Computed values

According to optB88-vdW, Zn2YSi2 [P4/mmm] has a volume of 18 Å³ per atom.
According to r2SCAN meta-GGA, hexagonal NbB₄ [P6₃/mmc] has an energy of formation of -0.2 eV per atom.
According to PET-OMAD-S (machine-learned potential), Pd2Au2Sn [I4/mmm] has an energy of formation of -0.3 eV per atom.
According to PBEsol+DMFT, MgFeO2 [I41/amd] has a largest lasting moment of a d shell in the paramagnet of 3.846 μB and a largest instantaneous moment of a d shell of 3.865 μB.
At the r2SCAN meta-GGA level, rhombohedral Na₇TaO₆ [R3] shows a mean electron mass of 0.46 electron masses.
According to DD-r²SCANH, ScAlN2 [R-3m] has a theoretical band gap of 2.0 eV.
According to GFN1-xTB (tight binding), h-BN [P63/mmc] (+2.4% shear strain between [11-20] and [0001]) has a lowest optical phonon at the zone centre (negative if imaginary) of 10.99 cm⁻¹.
According to DFT (PBEsol), rhombohedral ordered Ga₀.₄Al₀.₆N [R3m] (-3.6% biaxial strain in (0001), no Poisson relaxation) has an energy relative to the unstrained cell of 48.53 meV/atom and a mean in-plane stress, positive in tension of -21.27 GPa.
According to PET-OMAD-S (machine-learned potential), cubic Ca₆ZrSe₈ [Fm-3m] has a shear modulus (Hill average) of 26.15 GPa, a Young's modulus (Hill average) of 65.49 GPa, an elastic constant C11 of 95.33 GPa, an elastic constant C12 of 18.33 GPa, an elastic constant C44 of 20.10 GPa and a Poisson's ratio (Hill average) of 0.252.
At the rVV10 level, hexagonal MgTi₄InN₂ [P-6m2] shows an energy of formation of -1.0 eV per atom.
At the PBEsol+DMFT level, monoclinic CsVBr₆ [C2/m] (keeping the CsVCl₆ lattice) shows a largest lasting moment of a d shell in the paramagnet of 0.239 μB, a largest instantaneous moment of a d shell of 1.689 μB and a mass enhancement of the quasiparticles of 1.181.
According to HSEsol, Zr2InAs [R3m] has a density of states within about 0.2 eV of the Fermi level of 0.434 states/eV per atom and a mean Fermi velocity of 4.406 10⁵ m/s.
At the DFT (PBEsol) level, orthorhombic PbSiO₄ [Cmmm] (remark: without LO-TO splitting) shows a top optical phonon of 754 cm⁻¹.
According to HSE06 hybrid DFT, InAl5Sb6 [C222] has a theoretical band gap of 1.7 eV.
At the r2SCAN meta-GGA level, cubic Hf₃RuCN₃ [Pm-3m] (keeping the Hf₃ZrCN₃ lattice) shows a lowest optical phonon at the zone centre (negative if imaginary) of -94.26 cm⁻¹.
According to r2SCAN meta-GGA, cubic KSrMgIn [F-43m] has an energy of formation of 0.0 eV per atom.
At the DFT (PBEsol) level, hexagonal PtZn₂Ge [P6₃/mmc] shows a bulk modulus of 132 GPa.
According to rigid-ion Morse (force field), high-pressure clinoenstatite (MgSiO₃) [C2/c] (biaxially strained by -0.75% in the (001) plane) has a lowest optical phonon at the zone centre (negative if imaginary) of 103.3 cm⁻¹.
At the rVV10 level, orthorhombic BrF₃ [Cmc2₁] shows a lowest optical phonon at the zone centre (negative if imaginary) of 52.14 cm⁻¹.
At the HSE06 hybrid DFT level, trigonal CsNaZn₂Sb₂ [P-3m1] shows a theoretical smallest direct gap of 1.256 eV, a hole mass (harmonic mean over directions) of 0.148 m_e, a shear modulus (Hill average) of 18.68 GPa, a Young's modulus (Hill average) of 45.33 GPa, an elastic constant C11 of 85.95 GPa and an elastic constant C12 of 24.29 GPa.
At the DFT-LDA level, Cu3Au-type Pt₃In (under uniaxial strain of +3.6% in the [001] direction) (remark: doubtful) shows an energy relative to the unstrained cell of 10.22 meV/atom.
According to r2SCAN meta-GGA, trigonal Ga₂Al₂N₃P [P3m1] (biaxially strained by -0.8% in the (0001) plane) (remark: without LO-TO splitting) has a top optical phonon of 748 cm⁻¹.
At the DFT (PBEsol) level, trigonal TaTi₃CN₃ [P3m1] (keeping the TaW₃CN₃ lattice) shows a density of states within about 0.2 eV of the Fermi level of 0.632 states/eV per atom, a spin polarisation near the Fermi level of 23.50 % and a largest spin moment on one atom of 0.214 μB.
According to r2SCAN meta-GGA, Li2BaTiO4 [I-42m] (-0.75% uniaxial strain along [001]) has a static permittivity of 11.